* gas-phase reaction Ta(GeH3)Cl4 → TaCl4 + GeH3: PBE0-D3(BJ) r(Ta-Ge), leaving ligand, reactant geometry 2.676 Å, sum of Wiberg-Mayer bond orders to the leaving ligand 0.88, relaxed force constant of the bond that breaks 131 N/m, q_Bader(leaving ligand) in the reactant -0.07 e, electronic dissociation energy to unrelaxed fragments 223 kJ mol⁻¹